Simulation summary

formula	case	theory	remark	association energy (C_O[4+] + Si_In[+] -> (C_O–Si_In)[5+], > 0 is attractive) [eV]
bixbyite indium sesquioxide	complex formed by In-site Si and O-site C	DFT-HSE06	C_O–Si_In(+5) has rearranged away from the named sites; C_O–Si_In(+5) may not be converged; the host may rearrange around C_O(+4)	0.73